Computed values

AlCl3 adsorbed on AlN(10-10) with one OH on each top Al and one H on each top N, molecularly adsorbed at 1.08 per nm²
functional: RPBE-D3//r2SCAN+rVV10
remark: not checked against measurements; counts from the monomer, though the vapour can be largely dimers; the surface is metastable, as it has a lower form; a bond of the surface opens
Ead (negative values indicate attraction to the surface): -1.87 eV

fluorinated α-Al2O3(0001) with 10.2 F/nm², reaction Al(NMe2)* + 2 F* → Al vacancy + AlF2(NMe2)(g) at a top Al atom (originally bonded to 3 F and 3 O), rebuilt surface geometry, in-plane cell area 1.37 nm²
functional: r2SCAN+rVV10
remark: not checked against measurements; the starting site has a lower form; the surface has many rebuilt forms, and lower ones may exist
ΔE_des of the etch product: 5.55 eV

H atom transfer from adsorbed Ta(CH3) to the Al-terminated Al3Ta(110) surface, leaving Ta(CH2)*
functional: r2SCAN+rVV10//rev-vdW-DF2
remark: the same calculation in rev-vdW-DF2 missed its lab check; the barrier may be too low, as DFT didn't follow the whole path
forward activation barrier from the adsorbed reactant: 0.73 eV

clean (100) surface of TiN, WF6 adsorbed on a full inhibitor layer of acetylacetone (enol) (bound by Hacac → C5H7O2* + ½ H2; 3.4 per nm²), surface cell area 1.78 nm²
functional: transition-state theory on optB88-vdW//r2SCAN+rVV10
remark: not checked against measurements; each molecule is taken to wait as the bound ion; its electronic state is in doubt; the adsorbed precursor is ionized, so this holds only at about one per cell; with estimated vibrations
activation energy for molecular desorption from the Arrhenius equation at 400 °C: 1.10 eV
log10[k_des,mol (s⁻¹)] at 250 °C: 4.9
log10[k_des,mol (s⁻¹)] at 400 °C: 7.3
log10[k_des,mol (s⁻¹)] at 550 °C: 8.7

(101) surface of α-cristobalite SiO2 with 4.9 single silanols per nm², after replacing 2.5 OH per nm² with Cl, 1.63 nm² supercell
functional: r2SCAN+rVV10
valence band maximum of the slab relative to vacuum: -8.47 eV
LUMO level of the slab relative to vacuum: -1.75 eV

gas-phase reaction HfCl4 + Si(NH2)3 → HfCl3 + SiCl(NH2)3, second reactant: a molecular model of a K centre, which is a threefold Si with an unpaired electron; surface modeled: silicon nitride
functional: ωB97X-D3(BJ)
remark: the pair has a much lower bound form, so the molecule may stay on the site instead
entropy change of the reaction at 298 K and 1 bar: 1.2 J/(mol K)
vibrational zero-point term in ΔrH: 4.9 kJ/mol

first TS in the aqueous-phase, NH3-promoted hydrolysis of the Si-N bond of silicon nitride modeled as the cluster Si(NH2)3-N(SiH3)2, 3 further explicit waters, etchant at 1 mol/L, associative path; at this point: Si-O forms and H transfer
functional: B3LYP-D4/C-PCM
distance between the central Si and the leaving N: 1.781 Å
imaginary frequency magnitude: 765 cm^-1
length of the forming Si–O bond: 2.007 Å
angle between the incoming and leaving groups at the reaction center: 87 °

pristine W(110), reaction SiMe3Cl → C3H8ClSi* + H* (by C-H scission; SiMe3Cl = chlorotrimethylsilane), cell footprint 1.13 nm², gas pressure set to 10 Pa
functional: transition-state theory on r2SCAN+rVV10
remark: this method missed its lab check on sticking probabilities; with estimated vibrations
Arrhenius Ea of the reaction from the adsorbed state at 250 °C: 0.43 eV
log10 of the forward prefactor in s⁻¹ at 250 °C, with the adsorbed state as the initial state: 12.2
base-10 logarithm of the unimolecular rate constant from the adsorbed state in s⁻¹ at 250 °C: 8.1
log10(k_−1/s⁻¹) for the reverse step at 250 °C: 0.0
log10 γ (γ = reaction probability per collision) at 250 °C: -1.1

gas-phase dissociation Mo(O)MeCl⁻ → MoMeCl + O⁻
functional: ωB97M-V//ωB97X-D3(BJ)
remark: not checked against measurements
0 K dissociation energy: 6.72 eV

NiSi in Pnma, MnP-type structure, axes b < a < c, in shear on (010) along [001], other stresses relaxed
functional: r²SCAN
ρv² of the slowest elastic wave under 10.5% shear strain: 6.8 GPa

wurtzite ZnO, Be dopant on a Zn site, neutral charge state, defect density 1×10²⁰ cm⁻³
functional: r2SCAN + T-matrix and Boltzmann transport
remark: this method missed its lab check; the longest shear waves are probably too slow
mean defect-induced phonon scattering rate at 0.5 THz: 0.048 ns⁻¹
mean defect-induced phonon scattering rate at 1 THz: 0.55 ns⁻¹

amorphous InGaZnO4, O atom (neighbours Ga at 1.79 Å (which has 3 O), Zn at 1.97 Å (5 O), Zn at 2.00 Å (5 O); 2.6 Å from the defect) at an O vacancy (charge +1; the missing O was bonded to 1 In, 1 Ga and 2 Zn; nearest metals Ga at 1.9 Å, Zn at 2.0 Å, In at 2.5 Å, Zn at 2.6 Å and Zn at 3.3 Å)
functional: r²SCAN
remark: not checked against measurements; a learned potential made the glass; it may ionize in a larger cell; this form is never the stable one in HSE06
isotropic component of the ¹⁷O hyperfine tensor: -53.7 MHz
¹⁷O hyperfine coupling Axx (smallest-magnitude principal value): -42.7 MHz
principal ¹⁷O HFCC (middle in magnitude): -42.8 MHz
principal value of A(¹⁷O) with the largest magnitude: -75.7 MHz